DFT results

| formula | symmetry | system | method | remark | result |
|---|---|---|---|---|---|
| full-Heusler TiAlRu2 | - | (110) facet, 8.5 Å film | DFT-PBE | - | calculated electronic band gap 0.00 eV |
| ThNi | Pnma | substitutional Mn on the Ni site (site 2 of 2), 1 in 16 | DFT-r2SCAN | - | lattice parameter a 14.22 Å; b 4.209 Å; unit-cell parameter c 5.730 Å; average distance from the dopant site to its 9 nearest neighbors 2.898 Å; ΔV/V (per-atom volumes) -0.339 % |
| Cu2GaAlO4 | P-3m1 | neutral Ga vacancy, 32-atom cell, from the pure elements | AM05 | doubtful: it includes the strain energy of another functional's geometry | ΔEf 7.00 eV |
| zirconium monobromide (ZrBr) | R-3m | nanosheet, 1 layer | DFT-PBE | - | calculated electronic band gap 0.00 eV |